Compound & Symmetry & Functional & Surface energy [J/m2] \\
\hline
tetragonal ordered BeSe$_{0.5}$S$_{0.5}$ (100) & P$\bar{4}$m2, No. 115 & r2SCAN+rVV10 & 0.8 \\